Calculated properties

Q: What does DFT (PBE) give for MgGeO3 (space group Cm)?
A: The unit cell dimension a is 12.70 angstrom, the length of lattice vector b is 3.006 angstrom, the unit-cell parameter c is 6.061 angstrom, the theoretical density is 4.284 g/cm^3, the avg. NN distance rNN is 1.847 angstrom and the lattice angle β of the conventional cell is 103.7 °.
When MgGeO3 (ilmenite, R-3) is measured, the density is 4.97 g/cm³.

Q: What does PET-OMAD-S (machine-learned potential) give for Al6RhIr (space group P-6m2)?
A: The formation energy from the elements is -0.50 eV atom⁻¹.